Calculated properties

- HfTiN2 (P3m1, No. 156): DFT-PBEsol electronic density of states near the Fermi level (within about 0.4 eV) 0.346 states/eV per atom
- ScTiN2 (R-3m, No. 166), Ti_Sc^{×} center, periodic cell with 28 atoms: DFT-PBEsol electronic density of states near the Fermi level (within about 0.4 eV) 0.316 states/eV per atom
- TaCoMo (P3m1, No. 156): DFT-PBE electronic density of states near the Fermi level (within about 0.4 eV) 1.135 states/eV per atom, spin polarization near the Fermi level -7.82 %, max. atomic spin moment ms 1.558 μ_B
- fcc La: r²SCAN+rVV10 electronic density of states near the Fermi level (within about 0.4 eV) 1.608 states/eV per atom
- HfCr2 (P63/mmc, No. 194), V_Hf^{×} center, periodic cell with 36 atoms: DFT-PBEsol electronic density of states near the Fermi level (within about 0.4 eV) 1.054 states/eV per atom
- W2Si3C5 (R3m, No. 160), In_Si center (site 2 of 3), substituted fraction x = 1/12: optB86b-vdW electronic density of states near the Fermi level (within about 0.4 eV) 0.302 states/eV per atom
- TaWSe4, two-dimensional (2D) nanosheet: r²SCAN+rVV10 electronic density of states near the Fermi level (within about 0.4 eV) 0.446 states/eV per atom
- Co2Ni2SiGe (Pm, No. 6): DFT-PBE electronic density of states near the Fermi level (within about 0.4 eV) 0.742 states/eV per atom, spin polarization near the Fermi level -22.31 %, max. atomic spin moment ms 0.581 μ_B
- GeSi2C2Sn (P3m1, No. 156): DFT (LDA) electronic density of states near the Fermi level (within about 0.4 eV) 0.125 states/eV per atom
- LuZrPtAu3 (Cm, No. 8): DFT (r2SCAN) electronic density of states near the Fermi level (within about 0.4 eV) 0.325 states/eV per atom
- Nb6CdIn (Pm-3, No. 200): DFT (LDA) electronic density of states near the Fermi level (within about 0.4 eV) 1.306 states/eV per atom
- Pt2Ni3 (C2/m), Zn substituting for Ni (site 1 of 2), 1 in 18: DFT-PBE electronic density of states near the Fermi level (within about 0.4 eV) 1.405 states/eV per atom, spin polarization near the Fermi level -47.29 %, net μ_spin per cell 14.95 μ_B, max. atomic spin moment ms 0.744 μ_B